DFT results

At the r2SCAN level, hexagonal La₃AuGeS₇ (P6₃) shows a strongest infrared line wavenumber of 208 cm^-1, an integrated intensity of the strongest infrared absorption band of 1572 km/mol, a summed IR intensity ΣI_IR of 4948 km/mol and a maximum polar-mode LO frequency ω_LO of 424 cm^-1.

According to r2SCAN, tetragonal K₅Nb(CN)₈ (I4̄) has a strongest infrared line wavenumber of 2074 cm^-1, an integrated intensity of the strongest infrared absorption band of 2745 km/mol, a summed IR intensity ΣI_IR of 5296 km/mol and a maximum polar-mode LO frequency ω_LO of 2140 cm^-1.

According to r2SCAN, orthorhombic Ca₃Ga₄O₉ (Cmm2) has a strongest infrared line wavenumber of 324 cm^-1, an integrated intensity of the strongest infrared absorption band of 546 km/mol, a summed IR intensity ΣI_IR of 8997 km/mol and a maximum polar-mode LO frequency ω_LO of 791 cm^-1.

According to r²SCAN+U and HSE06, alpha-Ni2P2O7 (P21/c) has a strongest infrared line wavenumber of 1048 cm^-1, an integrated intensity of the strongest infrared absorption band of 1646 km/mol, a summed IR intensity ΣI_IR of 8141 km/mol and a maximum polar-mode LO frequency ω_LO of 1248 cm^-1.